[DFT (r2SCAN)] Sn5InCo3 [C2/m]: EFG tensor eigenvalue V_zz for In = -26.4 ×10²¹ V/m², asymmetry parameter η of the In EFG tensor = 0.86, modulus of the indium nuclear quadrupole coupling e²Qq/h = 493 MHz, maximum indium nuclear quadrupole resonance (NQR) frequency = 77.1 MHz
[DFT (r2SCAN)] Li2SmTmSe4 [P2/m]: number of 5d electrons per samarium atom in filled states = 1.9, number of 5d electrons per thulium atom in filled states = 1.8, number of 4p electrons per selenium atom in filled states = 4.9, Se 4p-band center vs. VBM (occupied states) = -1.87 eV